DFT results

Crystal  Space group  System  Method  Remark  Result
thortveitite-type scandium disilicate  -  -  HSE06  -  κL along the highest-κL direction (BTE, HSE06, 300 K) 11.49 W/mK
orthorhombic zinc titanium nitride  Pna2_1  -  HSE06  -  κL along the highest-κL direction (BTE, HSE06, 300 K) 25.27 W/mK; ΔκL/κL from natural to isotopically pure composition (HSE06, 300 K) 2.9 %
orthorhombic distrontium germanide  -  -  HSE06  -  κL along the highest-κL direction (BTE, HSE06, 300 K) 1.24 W/mK
triclinic Sc4Hf3O12  P-1  -  HSE06  -  κL along the highest-κL direction (BTE, HSE06, 300 K) 3.45 W/mK
monoclinic Mg6SeS5  C2/m  -  HSE06  -  κL along the highest-κL direction (BTE, HSE06, 300 K) 6.34 W/mK
3R-silver gallium oxide  -  temperature: 300  HSE06  -  κL along the highest-κL direction (BTE, HSE06, 300 K) 28.98 W/mK; direction-averaged LTC in the isotopically pure limit at room temperature (phonon BTE at the HSE06 level) 22.72 W/mK; HSE06-BTE ratio of four-phonon to total scattering for heat-conducting modes at room temperature 13.3 %; thermal-conductivity-weighted median phonon mean free path at room temperature from HSE06 BTE calculations 46.4 nm; phonon thermal conductivity along a at room temperature from the BTE with HSE06 force constants 19.16 W/mK; BTE-calculated LTC along the b axis at room temperature using HSE06 19.16 W/mK
trigonal K2Ca2Si2O7  P-31m  -  HSE06  -  κL along the highest-κL direction (BTE, HSE06, 300 K) 3.48 W/mK
monoclinic In5P3Te3  Pc  temperature: 300  HSE06  -  κL along the highest-κL direction (BTE, HSE06, 300 K) 3.97 W/mK; direction-averaged LTC in the isotopically pure limit at room temperature (phonon BTE at the HSE06 level) 3.16 W/mK; HSE06-BTE ratio of four-phonon to total scattering for heat-conducting modes at room temperature 17.3 %; thermal-conductivity-weighted median phonon mean free path at room temperature from HSE06 BTE calculations 94.1 nm; phonon thermal conductivity along a at room temperature from the BTE with HSE06 force constants 3.58 W/mK; BTE-calculated LTC along the b axis at room temperature using HSE06 1.95 W/mK
monoclinic aluminium selenide  Cc  -  HSE06  -  κL along the highest-κL direction (BTE, HSE06, 300 K) 6.31 W/mK; ΔκL/κL from natural to isotopically pure composition (HSE06, 300 K) 2.42 %
brannerite-type magnesium metavanadate  C2/m  temperature: 300  HSE06  -  κL along the highest-κL direction (BTE, HSE06, 300 K) 3.70 W/mK; direction-averaged LTC in the isotopically pure limit at room temperature (phonon BTE at the HSE06 level) 2.63 W/mK; HSE06-BTE ratio of four-phonon to total scattering for heat-conducting modes at room temperature 22.0 %; thermal-conductivity-weighted median phonon mean free path at room temperature from HSE06 BTE calculations 2.5 nm; phonon thermal conductivity along a at room temperature from the BTE with HSE06 force constants 1.99 W/mK; BTE-calculated LTC along the b axis at room temperature using HSE06 3.70 W/mK
hexagonal CaSc4Si3O13  P6_3  temperature: 300  HSE06  -  κL along the highest-κL direction (BTE, HSE06, 300 K) 4.77 W/mK; direction-averaged LTC in the isotopically pure limit at room temperature (phonon BTE at the HSE06 level) 3.57 W/mK; HSE06-BTE ratio of four-phonon to total scattering for heat-conducting modes at room temperature 8.8 %; thermal-conductivity-weighted median phonon mean free path at room temperature from HSE06 BTE calculations 29.0 nm; phonon thermal conductivity along a at room temperature from the BTE with HSE06 force constants 2.92 W/mK; BTE-calculated LTC along the b axis at room temperature using HSE06 2.92 W/mK
tetragonal Ag2HgGeTe4  I-4  temperature: 300  HSE06  -  κL along the highest-κL direction (BTE, HSE06, 300 K) 0.79 W/mK; direction-averaged LTC in the isotopically pure limit at room temperature (phonon BTE at the HSE06 level) 0.79 W/mK; HSE06-BTE ratio of four-phonon to total scattering for heat-conducting modes at room temperature 26.4 %; thermal-conductivity-weighted median phonon mean free path at room temperature from HSE06 BTE calculations 57.6 nm; phonon thermal conductivity along a at room temperature from the BTE with HSE06 force constants 0.79 W/mK; BTE-calculated LTC along the b axis at room temperature using HSE06 0.79 W/mK
SrZn7O8  P3m1  -  HSE06  -  κL along the highest-κL direction (BTE, HSE06, 300 K) 9.72 W/mK
Li4Ca3Si2N6  C2/m  -  HSE06  -  κL along the highest-κL direction (BTE, HSE06, 300 K) 5.01 W/mK
monoclinic CaGa4O7  C2/c  -  HSE06  -  κL along the highest-κL direction (BTE, HSE06, 300 K) 11.00 W/mK
trigonal K2Pt3SnSe6  P-3m1  temperature: 300  HSE06  -  κL along the highest-κL direction (BTE, HSE06, 300 K) 2.24 W/mK; direction-averaged LTC in the isotopically pure limit at room temperature (phonon BTE at the HSE06 level) 1.65 W/mK; HSE06-BTE ratio of four-phonon to total scattering for heat-conducting modes at room temperature 8.4 %; thermal-conductivity-weighted median phonon mean free path at room temperature from HSE06 BTE calculations 30.0 nm; phonon thermal conductivity along a at room temperature from the BTE with HSE06 force constants 2.24 W/mK; BTE-calculated LTC along the b axis at room temperature using HSE06 2.24 W/mK
CrP2O7  P21  temperature: 300  HSE06  without scattering by spins  κL along the highest-κL direction (BTE, HSE06, 300 K) 6.31 W/mK; direction-averaged LTC in the isotopically pure limit at room temperature (phonon BTE at the HSE06 level) 4.70 W/mK; phonon thermal conductivity along a at room temperature from the BTE with HSE06 force constants 6.26 W/mK; BTE-calculated LTC along the b axis at room temperature using HSE06 4.17 W/mK; component of the lattice thermal conductivity tensor along c at room temperature (DFT-HSE06, BTE) 4.02 W/mK
MgTa4VO12  P1  temperature: 300  HSE06  without scattering by spins  κL along the highest-κL direction (BTE, HSE06, 300 K) 9.44 W/mK; direction-averaged LTC in the isotopically pure limit at room temperature (phonon BTE at the HSE06 level) 8.07 W/mK; phonon thermal conductivity along a at room temperature from the BTE with HSE06 force constants 8.30 W/mK; BTE-calculated LTC along the b axis at room temperature using HSE06 9.38 W/mK; component of the lattice thermal conductivity tensor along c at room temperature (DFT-HSE06, BTE) 6.57 W/mK
triclinic AgZn3InS5  P1  temperature: 300  HSE06  -  κL along the highest-κL direction (BTE, HSE06, 300 K) 5.23 W/mK; direction-averaged LTC in the isotopically pure limit at room temperature (phonon BTE at the HSE06 level) 4.69 W/mK; HSE06-BTE ratio of four-phonon to total scattering for heat-conducting modes at room temperature 20.6 %; thermal-conductivity-weighted median phonon mean free path at room temperature from HSE06 BTE calculations 202.4 nm; phonon thermal conductivity along a at room temperature from the BTE with HSE06 force constants 5.21 W/mK; BTE-calculated LTC along the b axis at room temperature using HSE06 4.31 W/mK
orthorhombic SrCaMgAs2  Cmc2_1  temperature: 300  HSE06  -  κL along the highest-κL direction (BTE, HSE06, 300 K) 3.31 W/mK; direction-averaged LTC in the isotopically pure limit at room temperature (phonon BTE at the HSE06 level) 2.68 W/mK; HSE06-BTE ratio of four-phonon to total scattering for heat-conducting modes at room temperature 7.1 %; thermal-conductivity-weighted median phonon mean free path at room temperature from HSE06 BTE calculations 22.3 nm; phonon thermal conductivity along a at room temperature from the BTE with HSE06 force constants 3.31 W/mK; BTE-calculated LTC along the b axis at room temperature using HSE06 2.07 W/mK
orthorhombic CsErCdTe3  Cmcm  temperature: 300  HSE06  -  κL along the highest-κL direction (BTE, HSE06, 300 K) 1.02 W/mK; direction-averaged LTC in the isotopically pure limit at room temperature (phonon BTE at the HSE06 level) 0.63 W/mK; HSE06-BTE ratio of four-phonon to total scattering for heat-conducting modes at room temperature 22.9 %; thermal-conductivity-weighted median phonon mean free path at room temperature from HSE06 BTE calculations 7.5 nm; phonon thermal conductivity along a at room temperature from the BTE with HSE06 force constants 1.02 W/mK; BTE-calculated LTC along the b axis at room temperature using HSE06 0.24 W/mK
monoclinic AgCdGaTe3  Cm  -  HSE06  -  κL along the highest-κL direction (BTE, HSE06, 300 K) 2.37 W/mK
trigonal BaMgO2  P3_121  -  HSE06  -  κL along the highest-κL direction (BTE, HSE06, 300 K) 4.03 W/mK
stannite silver zinc tin sulfide  -  -  HSE06  -  κL along the highest-κL direction (BTE, HSE06, 300 K) 2.30 W/mK; ΔκL/κL from natural to isotopically pure composition (HSE06, 300 K) 0.9 %
cubic magnesium telluride  F-43m  temperature: 300  HSE06  -  κL along the highest-κL direction (BTE, HSE06, 300 K) 17.63 W/mK; direction-averaged LTC in the isotopically pure limit at room temperature (phonon BTE at the HSE06 level) 18.58 W/mK; HSE06-BTE ratio of four-phonon to total scattering for heat-conducting modes at room temperature 20.0 %; thermal-conductivity-weighted median phonon mean free path at room temperature from HSE06 BTE calculations 134.8 nm; phonon thermal conductivity along a at room temperature from the BTE with HSE06 force constants 17.63 W/mK; BTE-calculated LTC along the b axis at room temperature using HSE06 17.63 W/mK
Mg2ZnO3  Immm  temperature: 300  HSE06  -  κL along the highest-κL direction (BTE, HSE06, 300 K) 18.94 W/mK; direction-averaged LTC in the isotopically pure limit at room temperature (phonon BTE at the HSE06 level) 17.08 W/mK; HSE06-BTE ratio of four-phonon to total scattering for heat-conducting modes at room temperature 9.5 %; thermal-conductivity-weighted median phonon mean free path at room temperature from HSE06 BTE calculations 193.0 nm; phonon thermal conductivity along a at room temperature from the BTE with HSE06 force constants 18.94 W/mK; BTE-calculated LTC along the b axis at room temperature using HSE06 15.12 W/mK
chalcopyrite copper gallium telluride  I-42d  -  HSE06  -  κL along the highest-κL direction (BTE, HSE06, 300 K) 10.24 W/mK
tetragonal Be2PbGeAs4  I-4  temperature: 300  HSE06  -  κL along the highest-κL direction (BTE, HSE06, 300 K) 23.69 W/mK; direction-averaged LTC in the isotopically pure limit at room temperature (phonon BTE at the HSE06 level) 22.50 W/mK; HSE06-BTE ratio of four-phonon to total scattering for heat-conducting modes at room temperature 6.8 %; thermal-conductivity-weighted median phonon mean free path at room temperature from HSE06 BTE calculations 374.9 nm; phonon thermal conductivity along a at room temperature from the BTE with HSE06 force constants 23.69 W/mK; BTE-calculated LTC along the b axis at room temperature using HSE06 23.69 W/mK
monoclinic NaP4N7  C2/c  -  HSE06  -  κL along the highest-κL direction (BTE, HSE06, 300 K) 28.78 W/mK
Ag2ZnSiTeS3  Cm  temperature: 300  HSE06  -  κL along the highest-κL direction (BTE, HSE06, 300 K) 1.12 W/mK; direction-averaged LTC in the isotopically pure limit at room temperature (phonon BTE at the HSE06 level) 1.00 W/mK; HSE06-BTE ratio of four-phonon to total scattering for heat-conducting modes at room temperature 23.4 %; thermal-conductivity-weighted median phonon mean free path at room temperature from HSE06 BTE calculations 23.9 nm; phonon thermal conductivity along a at room temperature from the BTE with HSE06 force constants 1.07 W/mK; BTE-calculated LTC along the b axis at room temperature using HSE06 1.12 W/mK
trigonal MgZrN2  P3m1  -  HSE06  -  κL along the highest-κL direction (BTE, HSE06, 300 K) 24.24 W/mK
orthorhombic LiSrBi  Pnma  -  HSE06  -  κL along the highest-κL direction (BTE, HSE06, 300 K) 2.88 W/mK